Within HSE, Rh3Pu [Pm-3m, no. 221] ((110) in-plane biaxial strain of +3%, no out-of-plane cell relaxation) (remark: doubtful: the cells may be in different spin or electronic states, so their differences needn't come from the stated change) is found to have a density of states N(E) averaged over approximately EF ± 0.2 eV of 1.008 states/eV per atom and a Fermi velocity averaged over the Fermi surface of 3.378 10⁵ m/s.